Calculated properties

formula, space group, system, functional, remark, result
yttrium copper phosphide YCu4P2, P4_2/mnm, -, PET-OMat-S (machine-learned potential), -, lowest q = 0 optical phonon frequency ν_opt (minus sign if imaginary) 83.77 cm^-1
Ni3Cu2Ga, Cmmm, "(100) surface, 5.5 Å film", HSEsol+SOC, doubtful: it includes the strain energy of another functional's geometry, γ_surf 2.02 J m⁻²
intermetallic CaMgLa2, P4/mmm, -, HSE06, doubtful: it includes the strain energy of another functional's geometry, formation energy from the elements -0.06 eV per atom
YScC3N6, Cm, -, PBEsol, -, atomic volume 11.6 Å³/atom